Computed values

r2SCAN predicts that a Zn atom (neighbours O at 1.98, 2.00, 2.01 and 2.09 Å; H at 1.81 Å; nearest metal Zn at 2.78 Å; 1.81 Å from the defect) at interstitial H (charge 0; as H on metal; nearest metals Zn at 1.8 Å, Zn at 1.9 Å, In at 2.5 Å, Ga at 2.8 Å and Zn at 3.4 Å) in a-InGaZnO4 cooled at a rate of 3 × 10¹² K/s (remark: a learned potential made the glass; the structure isn't a minimum in HSE06; this form is never the stable one in HSE06) has a net s spin on the atom (in its PAW sphere) of -0.008 electrons, a net p spin on the atom (in its PAW sphere) of -0.001 electrons and a net d spin on the atom (in its PAW sphere) of 0.073 electrons. LAK on r²SCAN geometries predicts that an In atom (neighbours O at 2.13, 2.18, 2.20, 2.22 and 2.46 Å; nearest metal Zn at 3.15 Å; 1.93 Å from the defect) with the most spin in its sphere at an O vacancy (charge +1; the missing O was bonded to 1 In, 1 Ga and 1 Zn; nearest metals In at 1.9 Å, Zn at 2.0 Å, Ga at 2.7 Å, Zn at 3.4 Å and Ga at 3.5 Å) in amorphous oxide with a metal composition of In:Ga:Zn = 1:2:1 (remark: a learned potential made the glass; it may ionize in a larger cell; this form is never the stable one in HSE06) has a net s spin on the atom (in its PAW sphere) of 0.127 electrons, a net p spin on the atom (in its PAW sphere) of 0.070 electrons and a net d spin on the atom (in its PAW sphere) of 0.002 electrons. r2SCAN predicts that an In atom (neighbours O at 2.14, 2.17, 2.17, 2.17, 2.23 and 2.27 Å; nearest metal Zn at 3.01 Å; 7.01 Å from the defect) at an O vacancy (charge +1; the missing O was bonded to 1 In, 1 Ga and 1 Zn; nearest metals In at 2.1 Å, Ga at 2.2 Å, Zn at 2.4 Å, Zn at 3.2 Å and Ga at 3.2 Å) in amorphous oxide with a metal composition of In:Ga:Zn = 1:3:6 (remark: a learned potential made the glass; it may ionize in a larger cell; this form is never the stable one in HSE06) has a net s spin on the atom (in its PAW sphere) of 0.002 electrons, a net p spin on the atom (in its PAW sphere) of 0.000 electrons and a net d spin on the atom (in its PAW sphere) of 0.000 electrons. HSE06 on r²SCAN geometries gives a Ga atom (neighbours O at 1.84, 1.89, 1.95, 1.97 and 2.20 Å; nearest metal Ga at 2.74 Å; 4.44 Å from the defect) at an O vacancy (charge +1; the missing O was bonded to 3 Ga; nearest metals Ga at 1.7 Å, Ga at 1.9 Å, Ga at 2.1 Å, Ga at 3.0 Å and Ga at 3.5 Å) in amorphous Ga2O3 (remark: a learned potential made the glass; this form is never the stable one in HSE06) a net s spin on the atom (in its PAW sphere) of 0.004 electrons, a net p spin on the atom (in its PAW sphere) of 0.004 electrons and a net d spin on the atom (in its PAW sphere) of 0.001 electrons.